DFT results

DFT-PBEsol predicts that orthorhombic PbZrO₃ (space group Amm2) (under uniaxial strain of -1.5% in the [001] direction) has a calculated smallest direct gap of 2.790 eV.

DFT-r2SCAN predicts that orthorhombic CuPt₂NiAl₄ (space group Cmmm) has a lattice constant a of 6.062 Å, a lattice constant b of 11.74 Å, a lattice constant c of 3.007 Å, a density of 9.629 g/cm³ and a mean distance to the nearest neighbour of 2.552 Å.